Relaxed structures from a DFT study of Al(CH3CH(CH2)CH3)3 adsorbed on Al-terminated θ-CuAl2(001) precovered with 1.6 Me-amd per nm²

They can include metastable forms and reference structures, such as a clean host or a free molecule. Learned potentials proposed many of the starting structures, and made any amorphous part.

A slab (Al80C12Cu30H27N6), relaxed in rev-vdW-DF2 with the first 60 atoms held:
155
Lattice="13.5152 0 0 0 13.5152 0 0 0 27.5" pbc="T T F"
Al 2.275 0.068 6
Al 5.474 0.428 6
Al 13.447 2.275 6
Al 3.131 2.635 6
Al 7.681 2.771 6
Al 10.88 3.131 6
Al 5.338 4.978 6
Al 8.537 5.338 6
Al 13.087 5.474 6
Al 2.771 5.834 6
Al 10.744 7.681 6
Al 0.428 8.041 6
Al 4.978 8.177 6
Al 8.177 8.537 6
Al 2.635 10.384 6
Al 5.834 10.744 6
Al 10.384 10.88 6
Al 0.068 11.24 6
Al 8.041 13.087 6
Al 11.24 13.447 6
Cu 0 0 7.218
Cu 9.461 1.352 7.218
Cu 5.406 2.703 7.218
Cu 1.352 4.055 7.218
Cu 10.812 5.406 7.218
Cu 6.758 6.758 7.218
Cu 2.703 8.109 7.218
Cu 12.164 9.461 7.218
Cu 8.109 10.812 7.218
Cu 4.055 12.164 7.218
Al 3.987 0.924 8.435
Al 7.186 1.284 8.435
Al 11.736 1.419 8.435
Al 1.419 1.779 8.435
Al 9.393 3.627 8.435
Al 12.591 3.987 8.435
Al 3.627 4.122 8.435
Al 6.826 4.482 8.435
Al 1.284 6.33 8.435
Al 4.482 6.69 8.435
Al 9.033 6.826 8.435
Al 12.232 7.186 8.435
Al 6.69 9.033 8.435
Al 9.889 9.393 8.435
Al 0.924 9.529 8.435
Al 4.122 9.889 8.435
Al 12.096 11.736 8.435
Al 1.779 12.096 8.435
Al 6.33 12.232 8.435
Al 9.529 12.591 8.435
Cu 0 0 9.653
Cu 9.461 1.352 9.653
Cu 5.406 2.703 9.653
Cu 1.352 4.055 9.653
Cu 10.812 5.406 9.653
Cu 6.758 6.758 9.653
Cu 2.703 8.109 9.653
Cu 12.164 9.461 9.653
Cu 8.109 10.812 9.653
Cu 4.055 12.164 9.653
Al 2.261 0.096 10.812
Al 13.462 2.292 10.84
Al 3.111 2.644 10.785
Al 7.668 2.811 10.787
Al 10.916 3.136 10.819
Al 5.333 4.999 10.826
Al 8.524 5.328 10.787
Al 13.107 5.493 10.783
Al 2.789 5.842 10.805
Al 10.761 7.674 10.827
Al 0.462 8.033 10.834
Al 4.982 8.162 10.847
Al 8.222 8.524 10.798
Al 2.61 10.378 10.778
Al 5.822 10.724 10.78
Al 10.407 10.901 10.809
Al 0.091 11.223 10.774
Al 7.995 13.107 10.796
Al 11.242 13.447 10.798
Al 5.43 0.453 10.876
Cu 0.044 0.018 12.149
Cu 9.435 1.395 12.119
Cu 10.836 5.367 12.142
Cu 6.763 6.77 12.108
Cu 8.143 10.831 12.11
Cu 3.999 12.235 12.148
Cu 5.4 2.735 12.153
Cu 1.336 4.116 12.15
Cu 2.765 8.082 12.164
Cu 12.228 9.451 12.152
Al 12.431 7.089 12.944
Al 3.628 1.09 13.029
Al 11.746 1.549 12.964
Al 9.122 3.73 13.009
Al 3.664 4.295 12.966
Al 6.675 9.092 13.028
Al 4.186 9.948 13.014
Al 1.664 11.776 12.998
Al 12.061 11.761 13.044
Al 7.152 1.232 13.058
Al 9.04 6.832 13.084
Al 9.901 9.323 13.064
Al 6.321 12.246 13.077
Al 9.578 12.616 13.063
Al 12.648 4.105 13.307
Al 1.102 1.976 13.433
Al 6.584 4.643 13.384
Al 1.5 6.31 13.374
Al 4.603 6.807 13.356
Al 0.916 9.19 13.421
N 0.594 2.125 15.325
N 12.728 4.014 15.262
N 6.235 4.91 15.294
H 11.358 5.594 15.263
N 1.633 6.529 15.321
N 5.044 6.927 15.267
N 0.81 8.724 15.329
H 1.565 0.272 15.427
H 2.204 4.518 15.416
H 3.786 8.59 15.436
H 13.235 10.509 15.443
H 6.782 2.901 15.501
C 13.339 3.034 15.944
C 5.766 6.002 15.917
C 11.871 4.95 15.992
C 1.235 7.628 15.979
C 4.549 8.071 16.033
C 1.097 0.994 16.113
C 6.741 3.81 16.122
C 2.092 5.375 16.096
C 0.201 9.795 16.127
H 5.345 8.806 16.25
H 7.765 3.991 16.495
H 11.093 4.439 16.585
H 3.077 5.553 16.562
H 0.291 0.468 16.651
H 12.452 5.61 16.663
H 0.946 10.362 16.714
H 1.874 1.299 16.837
H 12.937 9.415 16.808
H 1.376 5.083 16.881
H 6.077 3.595 16.974
H 4.082 7.766 16.985
C 13.118 2.908 17.432
C 6.06 6.202 17.387
C 1.232 7.643 17.491
H 12.286 2.211 17.631
H 6.273 7.259 17.594
H 6.924 5.612 17.706
H 0.49 2.51 17.937
H 12.86 3.867 17.891
H 1.925 6.909 17.912
H 0.225 7.414 17.879
H 1.507 8.633 17.873
H 5.202 5.912 18.017

A slab (Al80C12Cu30H27N6), relaxed in rev-vdW-DF2 with the first 60 atoms held:
155
Lattice="13.5152 0 0 0 13.5152 0 0 0 27.5" pbc="T T F"
Al 2.275 0.068 6
Al 5.474 0.428 6
Al 13.447 2.275 6
Al 3.131 2.635 6
Al 7.681 2.771 6
Al 10.88 3.131 6
Al 5.338 4.978 6
Al 8.537 5.338 6
Al 13.087 5.474 6
Al 2.771 5.834 6
Al 10.744 7.681 6
Al 0.428 8.041 6
Al 4.978 8.177 6
Al 8.177 8.537 6
Al 2.635 10.384 6
Al 5.834 10.744 6
Al 10.384 10.88 6
Al 0.068 11.24 6
Al 8.041 13.087 6
Al 11.24 13.447 6
Cu 0 0 7.218
Cu 9.461 1.352 7.218
Cu 5.406 2.703 7.218
Cu 1.352 4.055 7.218
Cu 10.812 5.406 7.218
Cu 6.758 6.758 7.218
Cu 2.703 8.109 7.218
Cu 12.164 9.461 7.218
Cu 8.109 10.812 7.218
Cu 4.055 12.164 7.218
Al 3.987 0.924 8.435
Al 7.186 1.284 8.435
Al 11.736 1.419 8.435
Al 1.419 1.779 8.435
Al 9.393 3.627 8.435
Al 12.591 3.987 8.435
Al 3.627 4.122 8.435
Al 6.826 4.482 8.435
Al 1.284 6.33 8.435
Al 4.482 6.69 8.435
Al 9.033 6.826 8.435
Al 12.232 7.186 8.435
Al 6.69 9.033 8.435
Al 9.889 9.393 8.435
Al 0.924 9.529 8.435
Al 4.122 9.889 8.435
Al 12.096 11.736 8.435
Al 1.779 12.096 8.435
Al 6.33 12.232 8.435
Al 9.529 12.591 8.435
Cu 0 0 9.653
Cu 9.461 1.352 9.653
Cu 5.406 2.703 9.653
Cu 1.352 4.055 9.653
Cu 10.812 5.406 9.653
Cu 6.758 6.758 9.653
Cu 2.703 8.109 9.653
Cu 12.164 9.461 9.653
Cu 8.109 10.812 9.653
Cu 4.055 12.164 9.653
Al 13.421 2.307 10.733
Al 5.439 0.423 10.834
Al 7.698 2.812 10.803
Al 10.895 3.149 10.791
Al 5.298 4.98 10.766
Al 8.536 5.361 10.816
Al 13.114 5.503 10.833
Al 2.758 5.841 10.827
Al 10.73 7.702 10.81
Al 4.983 8.16 10.835
Al 5.842 10.693 10.764
Al 10.393 10.886 10.842
Al 0.116 11.244 10.786
Al 8.006 13.097 10.83
Al 11.243 13.452 10.843
Al 2.293 0.088 10.884
Al 3.122 2.607 10.889
Al 0.451 8.054 10.858
Al 8.178 8.546 10.859
Al 2.652 10.376 10.855
Cu 0.007 0.048 12.1
Cu 5.431 2.681 12.065
Cu 1.387 4.093 12.116
Cu 10.879 5.377 12.147
Cu 8.141 10.818 12.126
Cu 4.064 12.123 12.074
Cu 9.477 1.389 12.158
Cu 6.749 6.801 12.158
Cu 2.726 8.096 12.207
Cu 12.167 9.499 12.154
Al 11.816 1.755 13.001
Al 4.428 6.359 13.008
Al 9.12 6.917 13
Al 12.377 7.203 13.007
Al 4.421 9.809 13.03
Al 7.162 1.202 13.064
Al 9.271 3.707 13.056
Al 6.751 4.5 13.106
Al 1.037 9.821 13.078
Al 12.123 11.795 13.068
Al 6.309 12.184 13.101
Al 9.619 12.605 13.075
Al 1.111 1.925 13.165
Al 3.578 3.811 13.323
Al 1.402 6.29 13.337
Al 9.918 9.484 13.313
Al 1.858 12.386 13.314
Al 4.243 0.819 13.393
Al 12.796 4.301 13.427
Al 7.003 9.026 13.414
N 2.771 0.063 14.625
N 3.538 2.329 14.65
C 2.296 1.486 14.807
N 9.728 9.641 15.249
N 13.005 4.717 15.332
N 1.415 6.05 15.279
H 2.936 7.483 15.328
N 7.485 8.962 15.307
H 11.8 9.911 15.322
H 11.088 3.885 15.47
H 5.673 7.928 15.47
H 3.647 11.882 15.51
H 5.252 3.135 15.57
C 3.195 12.835 15.835
C 4.308 2.649 15.873
C 8.608 9.356 15.928
C 0.475 5.381 15.96
C 2.401 6.83 16.033
C 10.943 9.95 16.009
H 0.625 1.094 16.122
C 1.529 1.725 16.099
C 11.903 4.19 16.144
C 6.389 8.438 16.132
H 1.204 2.776 16.151
H 10.916 10.963 16.447
H 3.948 13.369 16.433
H 4.571 1.761 16.468
H 3.762 3.354 16.525
H 3.153 6.188 16.527
H 2.336 12.595 16.485
H 12.193 3.294 16.722
H 5.833 9.236 16.657
H 11.494 4.947 16.833
H 1.931 7.478 16.791
H 11.13 9.217 16.811
H 6.742 7.699 16.869
H 2.119 1.505 17.007
C 8.62 9.453 17.436
C 0.509 5.4 17.47
H 1.54 5.428 17.84
H 7.619 9.651 17.831
H 9.286 10.255 17.772
H 0.015 4.521 17.896
H 13.51 6.296 17.859
H 8.979 8.512 17.888

A slab (Al80C12Cu30H27N6), relaxed in rev-vdW-DF2 with the first 60 atoms held:
155
Lattice="13.5152 0 0 0 13.5152 0 0 0 27.5" pbc="T T F"
Al 2.275 0.068 6
Al 5.474 0.428 6
Al 13.447 2.275 6
Al 3.131 2.635 6
Al 7.681 2.771 6
Al 10.88 3.131 6
Al 5.338 4.978 6
Al 8.537 5.338 6
Al 13.087 5.474 6
Al 2.771 5.834 6
Al 10.744 7.681 6
Al 0.428 8.041 6
Al 4.978 8.177 6
Al 8.177 8.537 6
Al 2.635 10.384 6
Al 5.834 10.744 6
Al 10.384 10.88 6
Al 0.068 11.24 6
Al 8.041 13.087 6
Al 11.24 13.447 6
Cu 0 0 7.218
Cu 9.461 1.352 7.218
Cu 5.406 2.703 7.218
Cu 1.352 4.055 7.218
Cu 10.812 5.406 7.218
Cu 6.758 6.758 7.218
Cu 2.703 8.109 7.218
Cu 12.164 9.461 7.218
Cu 8.109 10.812 7.218
Cu 4.055 12.164 7.218
Al 3.987 0.924 8.435
Al 7.186 1.284 8.435
Al 11.736 1.419 8.435
Al 1.419 1.779 8.435
Al 9.393 3.627 8.435
Al 12.591 3.987 8.435
Al 3.627 4.122 8.435
Al 6.826 4.482 8.435
Al 1.284 6.33 8.435
Al 4.482 6.69 8.435
Al 9.033 6.826 8.435
Al 12.232 7.186 8.435
Al 6.69 9.033 8.435
Al 9.889 9.393 8.435
Al 0.924 9.529 8.435
Al 4.122 9.889 8.435
Al 12.096 11.736 8.435
Al 1.779 12.096 8.435
Al 6.33 12.232 8.435
Al 9.529 12.591 8.435
Cu 0 0 9.653
Cu 9.461 1.352 9.653
Cu 5.406 2.703 9.653
Cu 1.352 4.055 9.653
Cu 10.812 5.406 9.653
Cu 6.758 6.758 9.653
Cu 2.703 8.109 9.653
Cu 12.164 9.461 9.653
Cu 8.109 10.812 9.653
Cu 4.055 12.164 9.653
Al 13.421 2.307 10.733
Al 5.439 0.423 10.833
Al 7.699 2.812 10.803
Al 10.895 3.149 10.79
Al 5.299 4.98 10.766
Al 8.536 5.361 10.816
Al 13.114 5.502 10.833
Al 2.759 5.84 10.826
Al 10.73 7.702 10.81
Al 4.983 8.16 10.835
Al 5.842 10.693 10.764
Al 10.393 10.887 10.842
Al 0.116 11.244 10.786
Al 8.007 13.097 10.83
Al 11.243 13.453 10.843
Al 2.294 0.088 10.884
Al 3.123 2.608 10.889
Al 0.451 8.054 10.858
Al 8.178 8.546 10.859
Al 2.652 10.376 10.855
Cu 0.007 0.048 12.101
Cu 5.433 2.681 12.064
Cu 1.388 4.094 12.116
Cu 10.88 5.377 12.147
Cu 8.142 10.818 12.126
Cu 4.065 12.123 12.073
Cu 9.477 1.389 12.158
Cu 6.749 6.801 12.159
Cu 2.727 8.097 12.206
Cu 12.167 9.499 12.153
Al 11.816 1.756 13.001
Al 4.428 6.359 13.008
Al 9.12 6.916 13
Al 12.376 7.203 13.008
Al 4.422 9.809 13.03
Al 7.162 1.202 13.063
Al 9.272 3.707 13.057
Al 6.752 4.5 13.106
Al 1.037 9.821 13.078
Al 12.123 11.795 13.068
Al 6.31 12.184 13.101
Al 9.619 12.605 13.075
Al 1.113 1.925 13.165
Al 3.579 3.811 13.323
Al 1.402 6.292 13.334
Al 9.919 9.484 13.312
Al 1.859 12.386 13.314
Al 4.244 0.819 13.392
Al 12.798 4.303 13.429
Al 7.004 9.027 13.415
N 2.772 0.062 14.625
N 3.54 2.328 14.649
C 2.298 1.485 14.807
N 9.73 9.64 15.249
N 13.012 4.718 15.334
N 1.417 6.058 15.276
H 2.927 7.502 15.319
N 7.487 8.96 15.307
H 11.803 9.911 15.32
H 11.1 3.875 15.479
H 5.674 7.928 15.47
H 3.646 11.88 15.509
H 5.256 3.13 15.568
C 3.196 12.834 15.834
C 4.312 2.647 15.871
C 8.611 9.353 15.928
C 0.48 5.386 15.959
C 2.399 6.847 16.027
C 10.946 9.945 16.008
H 0.627 1.096 16.123
C 1.532 1.725 16.099
C 6.393 8.435 16.132
H 1.209 2.777 16.151
C 11.916 4.183 16.15
H 3.95 13.368 16.432
H 4.573 1.76 16.467
H 3.767 3.355 16.522
H 3.156 6.211 16.52
H 10.919 10.956 16.452
H 2.337 12.595 16.486
H 12.214 3.289 16.727
H 5.838 9.231 16.661
H 11.506 4.937 16.842
H 1.926 7.493 16.784
H 11.135 9.208 16.807
H 6.746 7.692 16.866
H 2.122 1.504 17.006
C 8.624 9.446 17.436
C 0.518 5.406 17.469
H 1.55 5.446 17.837
H 7.624 9.646 17.832
H 9.294 10.244 17.775
H 0.035 4.522 17.897
H 13.51 6.296 17.859
H 8.98 8.502 17.885

A slab (Al80C12Cu30H27N6), relaxed in rev-vdW-DF2 with the first 60 atoms held:
155
Lattice="13.5152 0 0 0 13.5152 0 0 0 27.5" pbc="T T F"
Al 2.275 0.068 6
Al 5.474 0.428 6
Al 13.447 2.275 6
Al 3.131 2.635 6
Al 7.681 2.771 6
Al 10.88 3.131 6
Al 5.338 4.978 6
Al 8.537 5.338 6
Al 13.087 5.474 6
Al 2.771 5.834 6
Al 10.744 7.681 6
Al 0.428 8.041 6
Al 4.978 8.177 6
Al 8.177 8.537 6
Al 2.635 10.384 6
Al 5.834 10.744 6
Al 10.384 10.88 6
Al 0.068 11.24 6
Al 8.041 13.087 6
Al 11.24 13.447 6
Cu 0 0 7.218
Cu 9.461 1.352 7.218
Cu 5.406 2.703 7.218
Cu 1.352 4.055 7.218
Cu 10.812 5.406 7.218
Cu 6.758 6.758 7.218
Cu 2.703 8.109 7.218
Cu 12.164 9.461 7.218
Cu 8.109 10.812 7.218
Cu 4.055 12.164 7.218
Al 3.987 0.924 8.435
Al 7.186 1.284 8.435
Al 11.736 1.419 8.435
Al 1.419 1.779 8.435
Al 9.393 3.627 8.435
Al 12.591 3.987 8.435
Al 3.627 4.122 8.435
Al 6.826 4.482 8.435
Al 1.284 6.33 8.435
Al 4.482 6.69 8.435
Al 9.033 6.826 8.435
Al 12.232 7.186 8.435
Al 6.69 9.033 8.435
Al 9.889 9.393 8.435
Al 0.924 9.529 8.435
Al 4.122 9.889 8.435
Al 12.096 11.736 8.435
Al 1.779 12.096 8.435
Al 6.33 12.232 8.435
Al 9.529 12.591 8.435
Cu 0 0 9.653
Cu 9.461 1.352 9.653
Cu 5.406 2.703 9.653
Cu 1.352 4.055 9.653
Cu 10.812 5.406 9.653
Cu 6.758 6.758 9.653
Cu 2.703 8.109 9.653
Cu 12.164 9.461 9.653
Cu 8.109 10.812 9.653
Cu 4.055 12.164 9.653
Al 13.421 2.307 10.733
Al 5.439 0.423 10.834
Al 7.699 2.812 10.803
Al 10.895 3.148 10.79
Al 5.299 4.98 10.765
Al 8.536 5.36 10.815
Al 13.114 5.502 10.833
Al 2.758 5.84 10.826
Al 10.73 7.701 10.81
Al 4.983 8.16 10.835
Al 5.842 10.694 10.764
Al 10.393 10.886 10.842
Al 0.116 11.244 10.785
Al 8.007 13.097 10.83
Al 11.243 13.452 10.843
Al 2.294 0.088 10.884
Al 3.123 2.607 10.889
Al 0.451 8.054 10.858
Al 8.178 8.546 10.859
Al 2.653 10.376 10.855
Cu 0.007 0.048 12.101
Cu 5.432 2.681 12.065
Cu 1.388 4.094 12.115
Cu 10.881 5.376 12.147
Cu 8.142 10.817 12.127
Cu 4.065 12.123 12.074
Cu 9.477 1.389 12.158
Cu 6.75 6.801 12.158
Cu 2.727 8.097 12.206
Cu 12.168 9.499 12.153
Al 11.816 1.757 13.001
Al 4.429 6.359 13.007
Al 9.12 6.915 12.999
Al 12.377 7.203 13.007
Al 4.423 9.809 13.031
Al 7.162 1.201 13.064
Al 9.272 3.707 13.057
Al 6.752 4.5 13.106
Al 1.037 9.821 13.078
Al 12.124 11.794 13.068
Al 6.309 12.184 13.102
Al 9.619 12.604 13.075
Al 1.111 1.925 13.165
Al 3.579 3.811 13.323
Al 1.403 6.291 13.334
Al 9.92 9.483 13.312
Al 1.859 12.387 13.314
Al 4.243 0.82 13.393
Al 12.798 4.303 13.429
Al 7.005 9.025 13.415
N 2.772 0.063 14.625
N 3.538 2.329 14.65
C 2.296 1.486 14.807
N 9.732 9.633 15.248
N 13.012 4.72 15.334
N 1.42 6.055 15.276
H 2.938 7.491 15.319
N 7.489 8.952 15.306
H 11.804 9.906 15.319
H 11.097 3.883 15.478
H 5.678 7.917 15.466
H 3.648 11.883 15.509
H 5.252 3.135 15.569
C 3.196 12.835 15.835
C 4.309 2.649 15.872
C 8.613 9.343 15.928
C 0.482 5.385 15.959
C 2.406 6.838 16.027
C 10.948 9.938 16.008
H 0.626 1.095 16.123
C 1.53 1.725 16.099
C 6.396 8.422 16.13
H 1.205 2.776 16.151
C 11.912 4.191 16.15
H 3.948 13.37 16.434
H 4.572 1.762 16.467
H 3.762 3.355 16.524
H 3.16 6.199 16.521
H 10.92 10.948 16.454
H 2.337 12.594 16.485
H 12.206 3.298 16.73
H 5.841 9.216 16.662
H 11.504 4.949 16.838
H 1.936 7.488 16.784
H 11.138 9.199 16.805
H 6.75 7.677 16.861
H 2.119 1.505 17.007
C 8.629 9.428 17.436
C 0.519 5.407 17.47
H 1.551 5.442 17.838
H 7.628 9.618 17.836
H 9.292 10.232 17.776
H 0.031 4.526 17.899
H 0 6.3 17.858
H 8.995 8.486 17.88

A slab (Al81C24Cu30H54N6), relaxed in rev-vdW-DF2 with the first 60 atoms held:
195
Lattice="13.5152 0 0 0 13.5152 0 0 0 27.5" pbc="T T F"
Al 2.275 0.068 6
Al 5.474 0.428 6
Al 13.447 2.275 6
Al 3.131 2.635 6
Al 7.681 2.771 6
Al 10.88 3.131 6
Al 5.338 4.978 6
Al 8.537 5.338 6
Al 13.087 5.474 6
Al 2.771 5.834 6
Al 10.744 7.681 6
Al 0.428 8.041 6
Al 4.978 8.177 6
Al 8.177 8.537 6
Al 2.635 10.384 6
Al 5.834 10.744 6
Al 10.384 10.88 6
Al 0.068 11.24 6
Al 8.041 13.087 6
Al 11.24 13.447 6
Cu 0 0 7.218
Cu 9.461 1.352 7.218
Cu 5.406 2.703 7.218
Cu 1.352 4.055 7.218
Cu 10.812 5.406 7.218
Cu 6.758 6.758 7.218
Cu 2.703 8.109 7.218
Cu 12.164 9.461 7.218
Cu 8.109 10.812 7.218
Cu 4.055 12.164 7.218
Al 3.987 0.924 8.435
Al 7.186 1.284 8.435
Al 11.736 1.419 8.435
Al 1.419 1.779 8.435
Al 9.393 3.627 8.435
Al 12.591 3.987 8.435
Al 3.627 4.122 8.435
Al 6.826 4.482 8.435
Al 1.284 6.33 8.435
Al 4.482 6.69 8.435
Al 9.033 6.826 8.435
Al 12.232 7.186 8.435
Al 6.69 9.033 8.435
Al 9.889 9.393 8.435
Al 0.924 9.529 8.435
Al 4.122 9.889 8.435
Al 12.096 11.736 8.435
Al 1.779 12.096 8.435
Al 6.33 12.232 8.435
Al 9.529 12.591 8.435
Cu 0 0 9.653
Cu 9.461 1.352 9.653
Cu 5.406 2.703 9.653
Cu 1.352 4.055 9.653
Cu 10.812 5.406 9.653
Cu 6.758 6.758 9.653
Cu 2.703 8.109 9.653
Cu 12.164 9.461 9.653
Cu 8.109 10.812 9.653
Cu 4.055 12.164 9.653
Al 2.265 0.071 10.821
Al 5.473 0.431 10.843
Al 3.106 2.634 10.779
Al 7.663 2.79 10.801
Al 10.915 3.125 10.822
Al 5.335 4.991 10.827
Al 8.526 5.317 10.783
Al 13.105 5.486 10.804
Al 2.788 5.836 10.813
Al 10.763 7.67 10.813
Al 0.456 8.033 10.841
Al 4.99 8.196 10.822
Al 8.222 8.523 10.785
Al 2.606 10.387 10.769
Al 10.38 10.919 10.814
Al 0.069 11.238 10.82
Al 8.032 13.085 10.839
Al 11.223 13.449 10.797
Al 13.467 2.283 10.855
Al 5.847 10.799 10.868
Cu 9.429 1.392 12.11
Cu 10.844 5.355 12.143
Cu 6.765 6.753 12.098
Cu 8.122 10.813 12.124
Cu 0.029 0.002 12.169
Cu 5.407 2.718 12.153
Cu 1.332 4.112 12.165
Cu 2.76 8.062 12.151
Cu 12.227 9.478 12.156
Cu 4.098 12.237 12.19
Al 3.618 1.092 13.004
Al 7.109 1.125 13.019
Al 11.726 1.532 12.993
Al 9.132 3.72 13.015
Al 3.668 4.285 12.972
Al 12.403 7.115 12.957
Al 6.669 9.045 13.012
Al 9.901 9.293 13.03
Al 4.162 9.905 12.998
Al 1.711 11.804 13.01
Al 11.872 11.825 13.005
Al 9.042 6.813 13.074
Al 12.634 4.085 13.335
Al 9.298 12.716 13.315
Al 6.593 4.63 13.383
Al 1.477 6.327 13.379
Al 4.62 6.814 13.367
Al 0.936 9.226 13.401
Al 1.083 1.966 13.462
Al 6.411 12.084 13.556
H 4.056 12.489 15.093
N 12.767 4.065 15.29
N 6.26 4.882 15.291
H 11.38 5.629 15.271
N 1.634 6.588 15.319
N 5.051 6.888 15.284
N 0.784 8.771 15.301
N 0.634 2.177 15.363
H 2.222 4.583 15.444
H 3.831 8.58 15.443
H 9.736 10.085 15.41
H 13.185 10.546 15.372
H 1.688 0.375 15.528
H 6.96 2.914 15.456
H 5.763 10.599 15.502
C 5.984 11.673 15.632
H 5.575 0.889 15.749
Al 8.325 12.199 15.708
H 9.457 1.649 15.915
C 5.761 5.95 15.93
C 13.437 3.134 15.985
C 11.962 5.057 16.008
C 1.217 7.689 15.966
C 4.682 12.429 16.004
H 10.922 13.111 15.958
C 6.823 3.796 16.101
C 2.114 5.452 16.109
C 4.531 8.007 16.069
C 0.132 9.836 16.075
C 1.197 1.104 16.19
H 9.809 7.772 16.151
H 7.636 8.971 16.28
C 9.19 10.471 16.299
H 5.329 8.699 16.39
C 4.954 0.341 16.476
H 11.771 1.058 16.462
H 7.815 4.048 16.514
H 4.015 0.899 16.6
H 3.104 5.645 16.555
H 12.585 5.778 16.567
H 6.571 11.669 16.585
C 10.959 0.371 16.744
H 11.242 4.594 16.703
H 12.843 9.447 16.721
H 0.847 10.409 16.692
H 3.582 10.663 16.677
H 0.42 0.568 16.762
C 9.624 1.111 16.872
H 1.96 1.473 16.897
H 6.152 3.5 16.925
H 1.414 5.177 16.91
H 3.985 7.675 16.968
C 8.46 9.29 16.954
H 9.997 10.804 16.989
C 8.45 0.143 17.081
H 7.52 0.73 17.141
C 9.399 8.086 17.125
C 3.874 11.656 17.054
H 2.951 12.199 17.32
H 5.479 0.341 17.445
C 5.99 6.093 17.417
C 13.418 3.136 17.496
C 1.2 7.73 17.477
H 8.886 7.219 17.576
H 6.893 5.562 17.735
H 6.097 7.146 17.701
H 11.226 13.391 17.695
H 10.474 2.911 17.811
H 10.245 8.357 17.78
H 1.509 8.719 17.84
H 12.846 2.281 17.886
H 0.926 3.036 17.886
H 12.98 4.049 17.908
H 1.858 6.98 17.924
H 0.179 7.554 17.858
C 9.699 2.15 17.997
H 5.142 5.68 17.991
H 4.46 11.513 17.979
H 8.737 2.67 18.121
H 8.563 13.166 18.071
H 7.127 10.497 18.222
C 7.859 9.679 18.308
H 7.354 8.826 18.792
H 9.932 1.657 18.956
H 8.656 10.021 18.99
